Sc5Se3(0 2 1) (space group Pnma, No. 62) by DFT (r2SCAN) => workfunction 3.18 eV
Sr2FeIrO6(1 2 1) (space group P-1, No. 2) by DFT (r2SCAN) => workfunction 4.90 eV
La3HgO2 (space group Immm), (013) surface by DFT (r2SCAN) => workfunction 2.60 eV
ScPtSi2(2 0 1) (space group Pnma, No. 62) by DFT (r2SCAN) => workfunction 4.21 eV